Ga$_4$As$_3$Bi (Amm2) by PET-OMAD-S (machine-learned potential) (remark: without LO-TO splitting) => highest phonon wavenumber at q = 0 (without LO–TO splitting) 247 cm^-1
V5Ni (Cmmm) by DFT (r2SCAN) => volume per atom 12.7 A^3/atom
SnCu$_2$Br$_6$ (R$\bar{3}$) by rVV10 (remark: without LO-TO splitting) => highest phonon wavenumber at q = 0 (without LO–TO splitting) 201 cm^-1
Ni$_2$RuSi$_3$ (P4/mmm) by MACE-MPA-0 (machine-learned potential) (remark: without LO-TO splitting) => highest phonon wavenumber at q = 0 (without LO–TO splitting) 334 cm^-1
InCoNiSc (F$\bar{4}$3m) by hybrid DFT (HSE06) => net magnetization 0.33 Bohr magnetons per atom
Zn$_4$S$_3$Se (Pmn2$_1$) by DFT (PBEsol) => lowest zone-centre optic mode frequency (negative when imaginary) 60.47 cm^-1
Cu$_2$Nb (Immm) by DFT (PBEsol) (remark: doubtful: the k-mesh, or the interpolation on it, may be too coarse) => average DOS within approximately ±0.2 eV of the Fermi level 0.552 states/eV per atom, average Fermi velocity 3.962 10⁵ m/s
Sn$_2$Si$_2$CGe$_3$ (Amm2), -4.5% [001] uniaxial strain by DFT (LDA) => lowest zone-centre optic mode frequency (negative when imaginary) 50.30 cm^-1
GaTa$_3$ (Pm$\bar{3}$n) by DFT (LDA) => volume per atom 16.4 A^3/atom
Cd$_2$STe (P$\bar{4}$m2) by hybrid DFT (HSE06) => theoretical smallest valence-to-conduction band gap at the same k-point 1.362 eV
ZnCaSi (P4/nmm) by vdW-DF3-opt1 => formation energy from the elements -0.45 eV atom⁻¹
Bi$_2$Pb$_3$Te$_6$ (R$\bar{3}$m) by DFT (LDA) => CBM effective mass 0.12 mₑ
Cr$_3$VSe$_3$S$_3$ (P1) by MACE-MPA-0 (machine-learned potential) (remark: not the ground state) => formation energy from the elements -0.66 eV atom⁻¹
TiTaSi3C5 (P3m1) by MS2 (remark: doubtful: it includes the strain energy of another functional's geometry) => formation energy from the elements 0.02 eV atom⁻¹
Hg$_3$SeTe$_2$ (I$\bar{4}$m2), -2.25% [100] uniaxial strain by PET-OMAD-S (machine-learned potential) => strain-induced change in total energy 1.925 meV atom⁻¹, σ (uniaxial, tension positive) -0.833 GPa
AgCs$_2$Cl (R3m) by B3PW91 => theoretical E$_{gap}$ 2.33 eV